compound; space group; system; method; remark; result
clean NiSi(010) slab (Miller indices referred to the Pnma cell with b shortest); -; C atom (bonded to H and 2 C, and to Si of the surface) of intact adsorbed Ru(EtCp)2, coverage = 0.44/nm2; PBEsol ΔSCF on r2SCAN+rVV10 geometries; "not checked against measurements; the thin slab distorts; the surface is metastable, as it has a lower form; partly dissociated, with a bond stretched by over 18%"; ΔE_B(C 1s) after adding the work function Φ of the adsorbate-free surface, relative to C bound to H, 2 C and Ru in gaseous (EtCp)2Ru (1.43, 1.43 and 2.18 Å from its non-H neighbors) -0.89 eV
β-Si3N4(0001) with 6.0 NH2 and 6.0 NH per nm²; -; "F atom (bonded to Ta; accepting an H bond from N; one of 5 alike) of intact adsorbed TaF5, coverage 0.67 per nm²"; PBEsol ΔSCF on r2SCAN+rVV10 geometries; not checked against measurements; core-level F 1s binding-energy shift relative to F bonded to Ta in gaseous TaF5, a mean over 5 such atoms -3.49 eV
BiSbTe3; P2/m; Pd_{Bi}, alloy with an ordered atomic arrangement; DD-RSH-CAM; "an unsure finite-size correction; a charge may not be stable; this method missed its lab check on levels"; "zero-phonon energy for hole capture at a centre of charge -2 0.30 eV; Franck-Condon shift d_FC for capture of a hole by a center of charge -2 0.29 eV; classical NMP hole-capture barrier (initial charge state -2) 0.00 eV"
amorphous La2Hf2O7 network; -; reaction Hf-O + NH3 → Hf-NH2 + H-O of one molecule with one Hf-O bond, attack at Hf with 6 O nearest neighbors, breaking a typical 2.02 Å bond to O, which has 2 Hf and 1 La neighbors and bond angles of 104° and 138° with that bond; transition-state theory on r2SCAN+rVV10; "not checked against measurements; a learned potential made the glass; other bonds change too; includes the molecule's move from another atom, where it may react more easily; the attacked bond doesn't fully break; no tunnelling or back reaction"; "common logarithm of the preexponential factor A in s⁻¹ (T = 25 °C, zero-point contribution included) 15.4; common logarithm of the preexponential factor A in s⁻¹ (T = 400 °C, zero-point contribution included) 14.1; common logarithm of the preexponential factor A in s⁻¹ (T = 900 °C, zero-point contribution included) 13.8"
reaction Rh(CH2CHCH2)(CO)2* → Rh(CH2CHCH)(CO)2* + H* on Si-terminated MnP-type RhSi(011) (axes b < a < c) precovered with 3.8 N(CH3)2 per nm²; -; 1.58 nm² surface supercell; optB88-vdW//rev-vdW-DF2; the same calculation in rev-vdW-DF2 missed its lab check on clean surfaces' barriers; "activation energy from the adsorbed reactant 1.88 eV; transition-state energy referenced to the vapor-phase reactant -0.27 eV; ΔΔE_TS (covered − clean, each vs. gas phase) 1.06 eV"
dimolybdenum carbide; Pbcn; vacancy-mediated Os diffusion, on the Mo site, paired with a V_Mo, axes a < c < b; optB86b-vdW on r2SCAN geometries; not checked against measurements; E_b(solute–vacancy), with E_b > 0 for attraction 0.33 eV
O_i point defect near the interface of a-Al2O3 on a-InGa3Zn2O8; -; 1.9 Å into the amorphous InGa3Zn2O8 from interface 1, bonded to 2 Ga + 1 Zn at charge +1, bonded to 1 Ga + 1 In + 1 Zn at charge -2; HISS; "one site in one model; the defect moves or rebonds away from this site; its depth differs with its charge; the same calculation in HSE06 missed its lab check"; spacing of the (q/q−1) and (q+1/q) charge transition levels, U_eff = ε(q/q−1) − ε(q+1/q), at q = 0 1.00 eV
antipolar orthorhombic (Pbca) Hf0.5Zr0.5O2 with N on 1.56% of the anion sites and F on 1.56% of the anion sites; -; stress-free, one quasi-random Hf16Zr16O62NF cell; r2SCAN+rVV10; not checked against measurements; "shortest edge length of the pseudo-cubic unit cell 5.018 Å; pseudocubic lattice parameter b_pc, with a_pc ≤ b_pc ≤ c_pc 5.075 Å; longest cell edge in the pseudocubic setting 5.240 Å"
product complex of the gas-phase reaction Hf(CH3O)(MeCp)2(CH3) + SiH(NH2)3 → HfH(MeCp)2(CH3) + Si(NH2)3(OCH3); -; "singlet; second reactant: a molecular model of a hydride on nitride; surface modeled: silicon nitride"; PW6B95-D3(BJ)//ωB97X-D3(BJ); not checked against measurements; relative enthalpy at 298 K (vs. separated reactants) -5.2 kJ/mol
gas-phase reaction MoCp2 + Si(OH)(NH2)3 → MoH(OSi(NH2)3)Cp2; -; "second reactant: a molecular model of a silanol on nitride; surface modeled: silicon nitride"; ωB97X-D3(BJ); -; "ΔS‡(298 K, 1 bar) relative to separated reactants on the singlet surface -204.9 J/(mol K); zero-point energy correction to the activation enthalpy from separated reactants (singlet pathway) -0.7 kJ/mol"
CuAu-I ordered In0.5Ga0.5As; P-4m2; (V_{Ga} + Si_{In}) complex, In and Ga in alternate (001) planes (the real alloy is mostly random), charge -2, C1 symmetry, local vibrational mode: the 3rd highest of 3; r²SCAN; -; "harmonic vibrational frequency 334 cm-1; vibrational wavenumber in the harmonic approximation using a cell with 64 sites and a single k point 335 cm-1; wavenumber ν̃ in the harmonic approximation (Si-30 replacing Si-28 on the defect's Si site) 325 cm-1"
bare RuAl(110); -; ordered monolayer of the carboxylic acid C7HF5O2 (R-COOH → RCOO* + ½ H2, R = pentafluorophenyl), 3.19 molecules per nm², 2 per cell; rev-vdW-DF2; "not checked against measurements; r2SCAN+rVV10's magnetism here may be an artefact"; "grafting energy per molecule from the vapour onto the ungrafted surface (favourable when negative) -1.76 eV; areal reaction energy ΔE/A (uncoated surface and gas as reference, ΔE < 0 favorable) -5.6 eV/nm²; bare-substrate work function 4.94 eV"
alpha-Al2O3; R-3c; Ni on Al's site, charge -1, spin 1, about C3 symmetry, nucleus: Al with 6 O at 1.81 to 1.99 Å, 3.21 Å from the atom with the most spin, mean of 3 alike; DD-PBE0 on HSE06 geometries; the isotropic part lacks core polarization; "isotropic ²⁷Al HFCC -0.75 MHz; ²⁷Al anisotropic hyperfine constant b (A∥ = a + 2b) 0.54 MHz"
Aurivillius-phase SrBi2Ta2O9; Cmc21; Si on Sr's site; r2SCAN with HSE06 band edges; the host's gap is unsure; "trap level E_t − E_v (0/+2) 3.52 eV; trap depth E_c − E_t (0/+2) 0.25 eV"
an extra Mo atom in amorphous sp²-bonded BN; -; charge 0, mean over cells' lowest sites; r²SCAN; the glass is a bond-switching model; "Bader charge on the Mo atom 1.17 e; total magnetic moment 1.3 μB"
amorphous MgSiO3; -; reaction Mg-O + HCl → Mg-Cl + H-O of one molecule with one Mg-O bond, at one 2.35 Å bond picked as typical, with the attacked Mg bonded to 6 O, and the leaving O to 1 Si and 3 Mg at angles of 79°, 113° and 126° to the bond; PBE0-D3(BJ) on r2SCAN+rVV10 geometries; a learned potential made the glass; computed Γ-point band gap of the cell before the molecule is introduced 6.43 eV
HCOOH* → COOH* + H* on Cp-precovered Rh(111) (1.3 Cp/nm²); -; 1.57 nm² surface supercell; harmonic transition-state theory on rev-vdW-DF2; this method missed its lab check on clean surfaces' barriers; "log10(k_1/s⁻¹), forward step, T = 200 °C 9.6; log10(k_1/s⁻¹), forward step, T = 300 °C 10.1; log10(k_1/s⁻¹), forward step, T = 400 °C 10.5; log10(k_rev/s⁻¹) at 300 °C, per site at unit coverages 3.7"
an extra Sn atom in organosilicate glass (SiCOH) with one methyl group to three Si; -; charge 0, mean over cells; r²SCAN; the glass is a bond-switching model; "Bader charge on the tin (Sn) atom at the migration transition state 0.43 e; total magnetisation at the diffusion saddle point 0.0 μB; first-neighbor distance of Sn at the saddle point for migration 1.85 Å; host strain energy at the saddle point of the hop 1.76 eV"
amorphous GeO2 network; -; one N2 molecule, guest in the most stable position of one cell, its centre 3.13 Å from the nearest atom of the empty glass, nearest guest–host pair N–O at 3.08 Å; rev-vdW-DF2 on r2SCAN+rVV10 geometries; "not checked against measurements; a learned potential made the glass"; incorporation energy E_inc (free-gas reference, negative means bound) -0.25 eV
clean (001)-oriented monoclinic HfO2 surface; -; "surface Hf atom (bonded to 6 O, and to O of the adsorbate; 1.2 Å below the adsorbate-free surface's top heavy atom) beside intact adsorbed CO2, coverage = 0.95/nm2"; HSE06 ΔSCF on r2SCAN+rVV10 geometries; "its lab check passed, but had no case like this; the surface is metastable, as it has a lower form; its calibration, in a metal, may not carry over; less sure for a transition metal in a compound"; Hf 4f7/2 BE (vs. E_vac of the adsorbate-free surface, one-point calibration to experiment) 22.43 eV
indium(III) phosphide; -; Cu_{In}, charge -2, atom: In with 4 P at 2.53 to 2.59 Å, 4.1 Å from the defect; r2SCAN ΔSCF; "such values missed their lab check, which had only other elements; one k-point can split like atoms by about 0.3 eV"; "change in indium 3d binding energy from its perfect-crystal value -0.59 eV; initial-state term of ΔE_B(In 3d) (defective minus perfect crystal) -0.57 eV; final-state contribution to the In 3d core-level shift relative to the perfect crystal -0.02 eV"
aluminum nitride; -; Na_{Al}, charge 0, spin 1, about Cs symmetry, nucleus: Al with 4 N at 1.87 to 1.91 Å, 1.91 Å from the atom with the most spin, mean of 2 alike; DD-PBE0 on HSE06 geometries; the isotropic part lacks core polarization; "isotropic ²⁷Al HFCC -12.0 MHz; ²⁷Al anisotropic hyperfine constant b (A∥ = a + 2b) 0.53 MHz"
H-saturated 4H-SiC(000-1) (one H on each topmost C) after 12.2 H/nm² of adsorption; -; surface unit cell of 0.98 nm²; r2SCAN+rVV10; "a rebuilt layer, which a real surface needn't reach; from a provisional projection; on the hexagonally stacked one of this polytype's two terraces"; "ICOHP(H-C), mean for added H bonded to 1 C -9.12 eV; average H–C ICOBI of added H atoms coordinated to 1 C 0.91"
sublimation V2(OiPr)8(s) → V2(OiPr)8(g); -; 1 formula unit per primitive cell of the P-1 molecular crystal; PBE0-D4//rev-vdW-DF2; the same calculation in rev-vdW-DF2 missed its lab check on differences between like compounds; "vibrationless sublimation energy Δ_subE at 0 K 119.1 kJ/mol; molar enthalpy of sublimation at T = 298 K 116.6 kJ/mol; ΔE_disp (D4 part of the static sublimation energy) 142.7 kJ/mol"